Formula, System, Method, Substitution energy [eV]
B1 aluminium nitride, "Se on the N site, sublattice concentration 1/16", SevenNet-l3i5 (machine-learned potential), 7.4